DFT results

rev-vdW-DF2 run on H₂* → 2 H* on (CH₃)₃CN-precovered Mo(321) (3.0 (CH₃)₃CN/nm²), 1.67 nm² cell (remark: the layer has a lower arrangement that the search missed; the layer rearranges into a higher form than its reference, and a lower one may exist; the search may have missed a lower arrangement of the layer) finished: length of the breaking H-H bond at the TS = 1.05 angstrom, imaginary frequency of the transition state (magnitude, rigid slab) = 620 cm⁻¹, net Bader charge of the adsorbate at the transition state = -0.35 e